Simulation summary

Within PBEsol, MgYAu4Zn2 (#166) is found to have a bulk modulus of 101 GPa. A Sr_Ba center (8-fold site) in Ba3Zn2Sn2 (#12) (1 in every 12 substituted) was studied in r²SCAN, where its density of states within about 0.4 eV of the Fermi level equals 0.558 states/eV per atom. An Ir_Cu center in triclinic CuWO4 (#2) (1 in every 4 substituted) was studied in PBEsol+DMFT (remark: not the ground state), where its largest lasting moment of a d shell in the paramagnet equals 0.809 μB and its largest instantaneous moment of a d shell equals 0.973 μB. Within r²SCAN, Nb2Mo16C9 (#12) (dopants close together) is found to have a density of states within about 0.4 eV of the Fermi level of 0.576 states/eV per atom and an interaction energy of the pair (negative for attraction) of 0.066 eV. Within PET-OMat-S (machine-learned potential), the (110) surface of HfZr5In4 (#123) (6.6 Å thick film) is found to have a surface energy of 1.3 J/m². A free-standing 2D crystal of Nb3ReSe8 (#8) (2L) was studied in HSEsol (remark: doubtful: this k-mesh is coarse for a metal), where its work function equals 5.4 eV. Mg3Y3PdCuGa (#174) was studied in PBEsol, where its density of states within about 0.4 eV of the Fermi level equals 0.730 states/eV per atom. The (10-10) surface of Zr3RhNi2Ga3 (P-62m) (12.0 Å film) was studied in HSE06, where its density of states within about 0.2 eV of the Fermi level equals 0.537 states/eV per atom. Within PBEsol, SrTeF6 (C2/m) (remark: doubtful) is found to have a hole mass (harmonic mean over directions) of 1.196 m_e. Within r²SCAN, MgLa3Al2 (#164) is found to have a lattice constant a of 5.461 Å and a lattice constant c of 13.39 Å. Within r²SCAN, a neutral In_Sc center in ScRhIn5 (#123) (28-atom simulation cell) is found to have a density of states within about 0.4 eV of the Fermi level of 0.362 states/eV per atom. Within PET-OMat-S (machine-learned potential), Mo2W6Cr (#71) is found to have a formation energy of 0.0 eV per atom. CeIr2Ge2 (P4/nmm) was studied in PBEsol, where its magnetic moment equals 0.1 μB per atom. Within r²SCAN, Cu2PdCo4Ni (#123) is found to have a volume of 12 Å³ per atom. Within HSE06, the (10-10) surface of La3Pt2NiSn3 (P-62m) (6.6 Å film) is found to have a density of states within about 0.2 eV of the Fermi level of 0.624 states/eV per atom. A neutral Sc_Ru center (site 2 of 3) in Sc4VRu5 (#123) (40-atom simulation cell, with respect to the elemental phases) was studied in PBEsol, where its formation energy equals 1.2 eV. Within r²SCAN, a S_Te center in Pd3Te4 (#227) (12.5% S substitution) is found to have a density of states within about 0.4 eV of the Fermi level of 0.541 states/eV per atom. Within PET-OMat-S (machine-learned potential), MgHgS2 (#33) is found to have a volume of 25 Å³ per atom. The (101) surface of Y2Sb (#129) (11.7 Å thick film) was studied in r²SCAN, where its work function equals 2.9 eV. In5Ga2AsSb6 (Cm) was studied in HSE06, where its formation energy equals -0.2 eV per atom. Within HSE06, the (11-20) surface of Ba2NiCu (#160) (4.3 Å thick film) (remark: doubtful: it includes the strain energy of another functional's geometry) is found to have a surface energy of 0.5 J/m². The (0001) surface of Ni3AuSb8 (#148) (7.3 Å thick film) was studied in PBEsol, where its density of states within about 0.2 eV of the Fermi level equals 0.788 states/eV per atom. VCrRu10 (P1) was studied in SOGGA, where its density of states within about 0.4 eV of the Fermi level equals 0.900 states/eV per atom and its energy of mixing from CrRu5 and VRu5 in the Cm structure equals 0.017 meV/atom. Within LDA, the (110) surface of Y5RuIr4 (#123) (9.6 Å thick film) is found to have a calculated band gap of 0.0 eV.